At the HSE06 on r2SCAN geometries level, an H atom (of a hydroxyl; nearest O at 0.967 and 2.32 Å; its O has In at 2.22 Å (which has 6 O), In at 2.24 Å (3 O), Zn at 2.24 Å (5 O)) at interstitial H (charge -1; as a hydroxyl; nearest metals Zn at 2.5 Å, In at 2.5 Å, In at 2.7 Å, Zn at 2.7 Å and Zn at 2.8 Å) in a-InGaZnO₄ model prepared by cooling at 270 K/ps (remark: such values missed their lab check, which had only other elements; a learned potential made the glass; the structure isn't a minimum in HSE06; it may ionize in a larger cell; metals trap two of the electrons, and in HSE06 such forms are almost never as stable as charge +1; includes a lasting rearrangement of the glass) shows a ²H quadrupole coupling constant C_Q of 0.300 MHz and a quadrupolar asymmetry parameter η_Q of 0.04.